Simulation summary

Q: What does DFT-r2SCAN give for a (100)-oriented surface of RhAu3Cu4 (C2/m) (4.0 Å thick film)?
A: The ⟨d_NN⟩ is 2.558 Å, the vertical distance between the film's topmost and bottommost nuclei is 2.707 Å and the minimum interatomic distance is 2.491 Å.

Task: estimate the DFT-r2SCAN result for a (100)-oriented surface of RhPt8Al2 (C2/m) (13.3 Å thick film).
Answer: ⟨d_NN⟩ 2.588 Å, vertical distance between the film's topmost and bottommost nuclei 12.01 Å and minimum interatomic distance 2.493 Å

Q: What does DFT-HSE06 give for a (111)-oriented surface of Fr2PdBr6 (Fm-3m) (12.4 Å thick film)?
A: The ⟨d_NN⟩ is 2.786 Å, the vertical distance between the film's topmost and bottommost nuclei is 9.275 Å and the minimum interatomic distance is 2.473 Å.

Q: What does DFT-HSE06 give for the (110) surface of Mg3BN3 (P4/mmm) (4.4 Å film)?
A: The ⟨d_NN⟩ is 1.743 Å, the vertical distance between the film's topmost and bottommost nuclei is 2.307 Å and the minimum interatomic distance is 1.347 Å.

Q: What does DFT-PBEsol give for a (11-20)-oriented surface of CoPdNi2 (P3m1) (6.4 Å thick film)?
A: The ⟨d_NN⟩ is 2.395 Å, the vertical distance between the film's topmost and bottommost nuclei is 5.509 Å and the minimum interatomic distance is 2.319 Å.

Q: What does DFT-r2SCAN give for the (100) surface of Nb2W3Mo6 (C2/m) (14.2 Å film)?
A: The ⟨d_NN⟩ is 2.642 Å, the vertical distance between the film's topmost and bottommost nuclei is 12.66 Å and the minimum interatomic distance is 2.495 Å.

Q: What does DFT-r2SCAN give for a (100)-oriented surface of InGaPSb (Pmm2) (6.3 Å thick film)?
A: The ⟨d_NN⟩ is 2.516 Å, the vertical distance between the film's topmost and bottommost nuclei is 5.043 Å and the minimum interatomic distance is 2.352 Å.

Q: What does DFT-HSE06 give for a (010)-oriented surface of HgZn4S2Te3 (Cm) (4.1 Å thick film)?
A: The ⟨d_NN⟩ is 2.395 Å, the vertical distance between the film's topmost and bottommost nuclei is 3.167 Å and the minimum interatomic distance is 2.251 Å.

Task: estimate the DFT-PBEsol result for a (11-20)-oriented surface of Fe3Ga2 (R-3m) (8.1 Å thick film).
Answer: ⟨d_NN⟩ 2.405 Å, vertical distance between the film's topmost and bottommost nuclei 6.406 Å and minimum interatomic distance 2.362 Å

Task: estimate the DFT-r2SCAN result for a (0001)-oriented surface of tellurium (P3121) (4.0 Å thick film).
Answer: ⟨d_NN⟩ 2.595 Å, vertical distance between the film's topmost and bottommost nuclei 1.284 Å and minimum interatomic distance 2.595 Å

Task: estimate the DFT-r2SCAN result for a (100)-oriented surface of Mg2CdZnO4 (I-42m) (11.8 Å thick film).
Answer: ⟨d_NN⟩ 1.955 Å, vertical distance between the film's topmost and bottommost nuclei 11.43 Å and minimum interatomic distance 1.850 Å

Q: What does DFT-r2SCAN give for a (100)-oriented surface of W3MoC4 (Imm2) (7.2 Å thick film)?
A: The ⟨d_NN⟩ is 2.115 Å, the vertical distance between the film's topmost and bottommost nuclei is 5.639 Å and the minimum interatomic distance is 2.034 Å.

Task: estimate the DFT-HSE06 result for a (110)-oriented surface of Cd2SSe (I-42d) (4.2 Å thick film).
Answer: ⟨d_NN⟩ 2.493 Å, vertical distance between the film's topmost and bottommost nuclei 2.689 Å and minimum interatomic distance 2.459 Å

Task: estimate the DFT-r2SCAN result for a (0001)-oriented surface of VRh3 (P63/mmc) (10.7 Å thick film).
Answer: ⟨d_NN⟩ 2.545 Å, vertical distance between the film's topmost and bottommost nuclei 8.507 Å and minimum interatomic distance 2.495 Å

Task: estimate the DFT-PBEsol result for the (010) surface of CoPt3Ni3 (Imm2) (3.6 Å film).
Answer: ⟨d_NN⟩ 2.424 Å, vertical distance between the film's topmost and bottommost nuclei 2.591 Å and minimum interatomic distance 2.304 Å

Q: What does DFT-r2SCAN give for a (010)-oriented surface of La5AuSn2 (Pbam) (12.8 Å thick film)?
A: The ⟨d_NN⟩ is 3.127 Å, the vertical distance between the film's topmost and bottommost nuclei is 11.69 Å and the minimum interatomic distance is 2.969 Å.